Simulation summary

| Compound | Symmetry | System | Functional | Result |
|---|---|---|---|---|
| monoclinic SiGe | P2_1/m | -1% isotropic strain within the (001) plane | MACE-MPA-0 (machine-learned potential) | strain energy Es 2.281 meV atom⁻¹; average in-plane normal stress (+ tensile, − compressive) -1.700 GPa |
| tetragonal InGa3Al2P6 | P-4m2 | -3% biaxial strain parallel to (110), zero out-of-plane strain | GFN1-xTB (tight binding) | strain energy Es 21.96 meV atom⁻¹; average in-plane normal stress (+ tensile, − compressive) -5.586 GPa |
| tetragonal InGa2N3 | I-4m2 | uniaxial strain ε = -2% along [001] | GFN1-xTB (tight binding) | strain energy Es 1.397 meV atom⁻¹; axial stress under uniaxial loading (tensile positive) -1.561 GPa |
| Pt4GeSi3 | Pmc21 | -1% uniaxial strain along [010] | r2SCAN | strain energy Es 1.036 meV atom⁻¹; axial stress under uniaxial loading (tensile positive) -1.887 GPa |
| cubic AlP | - | uniaxial strain ε = +1.5% along [001] | PET-MAD-S 1.6+D3(BJ) (machine-learned potential) | strain energy Es 1.322 meV atom⁻¹; axial stress under uniaxial loading (tensile positive) 1.368 GPa |
| orthorhombic HfZr3O8 | Pmm2 | uniaxial strain ε = -0.8% along [010] | PBEsol | strain energy Es 0.579 meV atom⁻¹; axial stress under uniaxial loading (tensile positive) -1.949 GPa |
| rhombohedral ScInN2 | R-3m | -1% isotropic strain within the (0001) plane | LAK | strain energy Es 4.000 meV atom⁻¹; average in-plane normal stress (+ tensile, − compressive) -4.593 GPa |
| coesite (SiO2) | - | -3% isotropic strain within the (001) plane | MACE-MPA-0 (machine-learned potential) | strain energy Es 14.72 meV atom⁻¹; average in-plane normal stress (+ tensile, − compressive) -6.862 GPa |